[r2SCAN+rVV10//rev-vdW-DF2] the reaction Ru(chd)(CO)3* → Ru(CO)3* + chd* on Ru(0001), chd: 1,3-cyclohexadiene (remark: the same calculation in rev-vdW-DF2 missed its lab check; only an estimate, as no saddle converged): transition-state energy relative to the adsorbed reactant = 1.54 eV, transition-state energy referenced to the vapour-phase reactant = -2.85 eV
[optB88-vdW//rev-vdW-DF2] reaction cyclo[C(CH2CH3)CH2CH2CHCH]* → EtCpH* + H* on Mo(110), EtCpH: 1-ethylcyclopentadiene (remark: the same calculation in rev-vdW-DF2 missed its lab check): transition-state energy relative to the adsorbed reactant = 0.23 eV